DFT results

Formula, Space group, Case, Method, Cell volume per atom [Å³/atom]
vanadium digermanide (VGe2), "P6222, #180", ε_biax = -2% in the (0001) plane, r²SCAN, 14